Simulation summary

* InGaZnO4 quenched into the amorphous state at 3 K ps⁻¹, O atom (neighbours Ga at 1.87 Å (which has 5 O), Zn at 1.91 Å (4 O), In at 2.05 Å (5 O); 2.52 Å from the defect) at interstitial H (charge 0; as H on metal; nearest metals Zn at 1.8 Å, Ga at 2.7 Å, Zn at 2.8 Å, Ga at 3.1 Å and Ga at 3.2 Å): HSE06 on r²SCAN geometries (remark: a learned potential made the glass; this form is never the stable one in HSE06) one-third of the trace of the ¹⁷O hyperfine tensor -26.8 MHz, smallest-magnitude principal value of the ¹⁷O hyperfine tensor -16.9 MHz, principal ¹⁷O hyperfine coupling constant of intermediate magnitude -17.4 MHz, largest-magnitude principal value of the ¹⁷O hyperfine tensor -46.2 MHz